AgRhS$_{2}$ in P2$_{1}$/m, no. 11 | r²SCAN shifted to the HSE06 gap | refractive index at 589 nm (along b) 4.07 | refractive index at 589 nm (at 3° from a) 4.13 | refractive index at 589 nm (nearly perpendicular to the ab plane) 4.42
Na4SbO5 in I4 | r²SCAN shifted to the HSE06 gap | refractive index at 589 nm (across c) 1.20 | refractive index at 589 nm (along c) 1.67
SeO$_{2}$ in P4$_{1}$2$_{1}$2, no. 92 | r²SCAN shifted to the HSE06 gap | refractive index at 589 nm (across c) 2.17 | refractive index at 589 nm (along c) 2.30 [expt.: SeO2 (P42/mbc): refractive index = 1.76 (at 589 nm, in the basal plane), refractive index = 1.76 (at 589 nm)]
NaHoCr2O8 in I-4m2 | r²SCAN shifted to the HSE06 gap | refractive index at 589 nm (across c) 2.16 | refractive index at 589 nm (along c) 2.29
Na₂Ca₃CeSe₆ (sodium calcium cerium selenide) in C2/m, #12 | r²SCAN+rVV10 shifted to the HSE06 gap | refractive index at 589 nm (along b) 2.71 | refractive index at 589 nm (at 9° from a) 2.74 | refractive index at 589 nm (nearly perpendicular to the ab plane) 2.89
Na$_{3}$MnCr$_{3}$O$_{8}$ in R$\bar{3}$m, no. 166 | r²SCAN+U shifted to the HSE06 gap | refractive index at 589 nm (across c) 2.18 | refractive index at 589 nm (along c) 1.92
EuYCuSeS2 in Cmcm | r²SCAN shifted to the HSE06 gap | refractive index at 589 nm (along a) 2.44 | refractive index at 589 nm (along b) 2.49 | refractive index at 589 nm (along c) 2.47
C$_{15}$H$_{9}$NO$_{3}$ in P2$_{1}$, no. 4 | r²SCAN+rVV10 shifted to the HSE06 gap | refractive index at 589 nm (nearly perpendicular to the bc plane) 1.64 | refractive index at 589 nm (along b) 2.08 | refractive index at 589 nm (at 5° from c) 2.41
Sn2TeBr2 in R-3m | r²SCAN+rVV10 shifted to the HSE06 gap | refractive index at 589 nm (across c) 4.48 | refractive index at 589 nm (along c) 3.92
Zn$_{3}$Ni$_{2}$Mn$_{4}$O$_{12}$ in C2/c, no. 15 | r²SCAN+U shifted to the HSE06 gap | refractive index at 589 nm (at 27° from c) 2.55 | refractive index at 589 nm (along b) 2.57 | refractive index at 589 nm (at 45° from a) 2.59
C$_{5}$H$_{10}$ErNO$_{8}$ in P2$_{1}$, no. 4 | r²SCAN+rVV10 shifted to the HSE06 gap | refractive index at 589 nm (along b) 1.62 | refractive index at 589 nm (at 47° from c) 1.63 | refractive index at 589 nm (at 37° from a) 1.67
C$_{8}$H$_{20}$F$_{6}$N$_{4}$O$_{6}$PRh$_{2}$ in P$\bar{1}$, no. 2 | r²SCAN+rVV10 shifted to the HSE06 gap | refractive index at 589 nm (at 40° from a) 1.67 | refractive index at 589 nm (at 32° from c) 1.71 | refractive index at 589 nm (at 34° from b) 2.01
C$_{32}$H$_{16}$GeI$_{2}$N$_{8}$ in P$\bar{1}$, no. 2 | r²SCAN+rVV10 shifted to the HSE06 gap | refractive index at 589 nm (at 41° from c) 0.78 | refractive index at 589 nm (at 15° from b) 1.04 | refractive index at 589 nm (at 26° from a) 1.79
KTlS in P21/m | r²SCAN+rVV10 shifted to the HSE06 gap | refractive index at 589 nm (at 40° from c) 2.55 | refractive index at 589 nm (along b) 2.65 | refractive index at 589 nm (at 16° from a) 2.74
GaGeI3 in Cmcm | r²SCAN+rVV10 shifted to the HSE06 gap | refractive index at 589 nm (along a) 3.53 | refractive index at 589 nm (along b) 3.30 | refractive index at 589 nm (along c) 3.38
Hf3Ni4Sb4 in I-42m | r²SCAN shifted to the HSE06 gap | refractive index at 589 nm (across c) 5.00 | refractive index at 589 nm (along c) 5.37
USnTe4 in Cmc21 | r²SCAN+rVV10 shifted to the HSE06 gap | refractive index at 589 nm (along a) 3.71 | refractive index at 589 nm (along b) 3.88 | refractive index at 589 nm (along c) 5.52
FrOsCl6 in C2/c | r²SCAN+rVV10 shifted to the HSE06 gap | refractive index at 589 nm (at 26° from c) 2.29 | refractive index at 589 nm (at 20° from a) 2.36 | refractive index at 589 nm (at 14° from b) 2.44
RbTc$_{2}$F$_{11}$ in Ibam, no. 72 | r²SCAN shifted to the HSE06 gap | refractive index at 589 nm (along a) 1.72 | refractive index at 589 nm (along b) 1.61 | refractive index at 589 nm (along c) 1.62
KAgZrF6 in P312 | r²SCAN shifted to the HSE06 gap | refractive index at 589 nm (across c) 1.47 | refractive index at 589 nm (along c) 1.44
MgMnWO$_{6}$ in P4$_{2}$nm, no. 102 | r²SCAN+U shifted to the HSE06 gap | refractive index at 589 nm (across c) 2.53 | refractive index at 589 nm (along c) 2.63
CsIF$_{2}$ in P6$_{3}$/mmc, no. 194 | r²SCAN shifted to the HSE06 gap | refractive index at 589 nm (across c) 1.52 | refractive index at 589 nm (along c) 1.74
C18H14Cl2OTi in P-1 | r²SCAN+rVV10 shifted to the HSE06 gap | refractive index at 589 nm (at 15° from a) 1.83 | refractive index at 589 nm (at 29° from c) 1.94 | refractive index at 589 nm (at 32° from b) 2.01
SnHPO$_{3}$ in Cc, no. 9 | r²SCAN+rVV10 shifted to the HSE06 gap | refractive index at 589 nm (at 52° from a) 1.89 | refractive index at 589 nm (along b) 1.94 | refractive index at 589 nm (at 19° from c) 1.95
SrPbO$_{2}$ in P2$_{1}$/m, no. 11 | r²SCAN+rVV10 shifted to the HSE06 gap | refractive index at 589 nm (at 6° from c) 2.19 | refractive index at 589 nm (nearly perpendicular to the bc plane) 2.23 | refractive index at 589 nm (along b) 2.32
RhNpRuO$_{6}$ in P$\bar{3}$1c, no. 163 | r²SCAN shifted to the HSE06 gap | refractive index at 589 nm (across c) 4.29 | refractive index at 589 nm (along c) 4.05
C6H16Cl2CuN8O2S2 in P21/c | r²SCAN+rVV10 shifted to the HSE06 gap | refractive index at 589 nm (along b) 1.64 | refractive index at 589 nm (at 29° from c) 1.87 | refractive index at 589 nm (at 27° from a) 1.90
ZrVO$_{4}$ in P2/c, no. 13 | r²SCAN+U shifted to the HSE06 gap | refractive index at 589 nm (along b) 2.30 | refractive index at 589 nm (at 12° from c) 2.32 | refractive index at 589 nm (at 19° from a) 2.45
Na₅US₅ (sodium uranium sulfide) in C2/m, #12 | r²SCAN shifted to the HSE06 gap | refractive index at 589 nm (at 6° from a) 2.17 | refractive index at 589 nm (nearly perpendicular to the ab plane) 2.20 | refractive index at 589 nm (at 3° from b) 2.21
C2H5O3Re in P21/c | r²SCAN+rVV10 shifted to the HSE06 gap | refractive index at 589 nm (at 29° from a) 1.83 | refractive index at 589 nm (along b) 1.90 | refractive index at 589 nm (at 46° from c) 1.93
feldspar-type SrGa$_{2}$Si$_{2}$O$_{8}$ | r²SCAN shifted to the HSE06 gap | refractive index at 589 nm (at 36° from a) 1.61 | refractive index at 589 nm (along b) 1.62 | refractive index at 589 nm (at 26° from c) 1.63
TlFeTeO$_{6}$ in P$\bar{3}$1c, no. 163 | r²SCAN+U shifted to the HSE06 gap | refractive index at 589 nm (across c) 2.33 | refractive index at 589 nm (along c) 2.27